Computed values

AlCu2FeS4 [I-4, No. 82] / WC (remark: doubtful: it includes the strain energy of another functional's geometry) / excess enthalpy over a mechanical mixture of I-42d CuAlS2 and I-42d CuFeS2 21.30 meV/atom